Calculated properties

Calculations on the initial uptake of (cyclopentadienyl)tris(dimethylamido)hafnium with no inhibitor on pair of bare Co(0001) and, as its reference, amorphous SiO₂ with 4.1 OH/nm² (precursor partial pressure 10 Pa) with transition-state theory on rev-vdW-DF2//r2SCAN+rVV10 (no better than guessing on published processes) (remark: this method missed its lab check on sticking probabilities; first steps on ideal surfaces, not a film's selectivity; one patch of a glass that a learned potential made; the slab has a lower form; this approach missed its lab check on selectivity; uptake on Co(0001) may be too high) yield a log10 of the uptake selectivity for Co(0001) over SiO₂ (ratio of rates) at 150 °C of 0.0, a log10 of the uptake selectivity for Co(0001) over SiO₂ (ratio of rates) at 250 °C of 0.0 and a log10 of the uptake selectivity for Co(0001) over SiO₂ (ratio of rates) at 350 °C of 0.0.